Calculated properties

We ran hybrid DFT (HSE06) on Rh on Zn's site in wurtzite ZnO (space group P63mc) (charge 0, spin 3/2, about C3v symmetry, nucleus: Zn with 4 O at 1.96 to 1.98 Å, 3.24 Å from the atom with the most spin, mean of 3 alike) and found that its C_Q(⁶⁷Zn) is 3.16 MHz, its EFG asymmetry parameter η is 0.36, its ∫(ρ↑ − ρ↓) dV over the atom's Voronoi cell is 0.002 electrons, its PAW-sphere s spin population of the atom is -0.001 electrons and its d contribution to the site's PAW-sphere spin magnetisation is 0.002 electrons.